DFT results

1. Ni5IrGe2 (space group Pbam): r2SCAN N(EF) including spin-orbit coupling 0.57 per eV per atom
2. MgZr2Sn (space group P4/mmm): r2SCAN N(EF) including spin-orbit coupling 0.81 per eV per atom
3. ZrPd2Au (space group Pmmn): r2SCAN N(EF) including spin-orbit coupling 0.40 per eV per atom
4. Pt6AuZn5 (space group Immm): r2SCAN N(EF) including spin-orbit coupling 0.25 per eV per atom